Computed values

| crystal | symmetry | method | bulk modulus B [GPa] | experiment |
|---|---|---|---|---|
| NaCl-type HfC | - | r²SCAN+rVV10 | 250 | bulk modulus 241 GPa (298 K) |
| Bi₁₀Se₃ | R-3m | r²SCAN+rVV10 | 34 | - |